HSE06 run on Cr8Y7O24 [#8] finished: calculated energy gap = 1.03 eV